tetragonal thallium monosulfide [I4/mcm] was studied in GGA-PBEsol (remark: without LO-TO splitting), where its highest zone-center phonon frequency equals 295 cm-1.
Ge$_{7}$Si$_{5}$ [Pm] was studied in GGA-PBEsol, where its hole mass (harmonic mean over directions) equals 0.131 m_e.
Within optB88-vdW, zirconium monotelluride [P$\bar{6}$m2] is found to have a formation energy of -0.91 eV/atom.
Within GGA-PBEsol, the strontium copper germanide SrCu$_{4}$Ge$_{3}$ [P4/mmm] (lattice parameters set to SrAg$_{4}$Ge$_{3}$ values) is found to have a bulk modulus of 22 GPa.
the manganese carbide Mn$_{2}$C [Pnnm] (+1.6% strain applied along the [010] axis) was studied in PBEsol+DMFT, where its largest lasting moment of a d shell in the paramagnet equals 1.067 μB, its largest instantaneous moment of a d shell equals 2.222 μB and its mass enhancement of the quasiparticles equals 2.366.
BeMg$_{3}$S$_{2}$Te$_{2}$ [R3m] was studied in SG4 (remark: without LO-TO splitting), where its highest zone-center phonon frequency equals 575 cm-1.
Within MACE-MPA-0 (machine-learned potential), HfPd2Te3Se3 [P3m1] is found to have a volume of 25.9 Å³/atom.
MgHg2ZnTe4 [P-4m2] (-0.5% uniaxial strain along [001]) was studied in HSE, where its calculated band gap equals 1.14 eV.